Y2Zn2Te (R-3m, #166) was studied in r2SCAN meta-GGA, where its mean Bader atomic volume of yttrium equals 17.1 Å3, its mean Bader atomic volume of zinc equals 22.8 Å3 and its mean Bader atomic volume of tellurium equals 41.3 Å3.
Within r2SCAN meta-GGA, the 119Sn Mössbauer effect in Gd2Sn2O7 (Fd-3m, #227) is found to have a Sn isomer shift relative to CaSnO3 or SnO2 of 0.12 mm/s, a Sn quadrupole splitting of -0.70 mm/s, an electric field gradient Vzz at Sn of 8.43 ×10²¹ V/m² and a Sn quadrupolar asymmetry parameter ηQ of 0.00.
Within r2SCAN meta-GGA, Mg5Pd4Sn (P4/mmm) is found to have a volume-specific absorption cross-section σ_abs/V of a small sphere in H₂O (400–700 nm) of 23 μm²/μm³ and a volume-specific absorption cross-section σ_abs/V of a small sphere in H₂O (700–1350 nm) of 2.4 μm²/μm³.
Within r2SCAN meta-GGA, V4Ga3Al2 (C2/m, #12) is found to have an elastic constant C46 of -8.0 GPa.
C16H10CdN4O4S2 (P-1, #2) was studied in r2SCAN+rVV10, where its minimum nitrogen–hydrogen bond distance d_min equals 1.01 Å, its minimum carbon–hydrogen bond distance d_min equals 1.08 Å, its minimum carbon–oxygen bond distance d_min equals 1.26 Å, its minimum carbon–nitrogen bond distance d_min equals 1.31 Å, its C–C nearest-neighbor distance equals 1.38 Å and its minimum carbon–sulfur bond distance d_min equals 1.74 Å.
K3Sb4O10(BO3) (P-1) was studied in r2SCAN meta-GGA, where its per-atom electron population of the occupied B(2p) states equals 1.1, its B 2p-band center vs. VBM (occupied states) equals -4.38 eV, its per-atom electron population of the occupied O(2p) states equals 5.1 and its O 2p-band center vs. VBM (occupied states) equals -2.31 eV.
Within r2SCAN meta-GGA, MnPd6Au2 (C2/m) is found to have a magnetic moment per atom of 0.61 μB per atom.
HfMnNi6 (P4/mmm, #123) was studied in r2SCAN meta-GGA, where its (ρλ)_max (worst transport axis) equals 29.2 ×10⁻¹⁶ Ω m² and its current spin polarisation P equals 33 %.
Within r2SCAN meta-GGA, CaLaSi3 (Cmcm) is found to have a DOS at EF of 0.43 per eV per atom.
TmNiSi2 (Cmcm, #63) was studied in r2SCAN meta-GGA, where its λ_dip (reflectance) equals 660 nm and its R_min at the reflectivity dip equals 45 %.
LaCeMn2Sb2O2 (P4mm, #99) was studied in HSE06 hybrid DFT, where its calculated minimum direct band gap equals 1.43 eV.
La8CoIrPd2 (P2/m, #10) was studied in r2SCAN meta-GGA, where its unscreened plasma frequency equals 2.31 eV, its RMS Fermi velocity equals 2.87 ×10⁵ m/s, its resistivity–mean free path product (ρλ) equals 28.3 ×10⁻¹⁶ Ω m², its ωp,min equals 2.07 eV, its largest principal plasma frequency equals 2.70 eV and its best-axis ρλ equals 21.0 ×10⁻¹⁶ Ω m².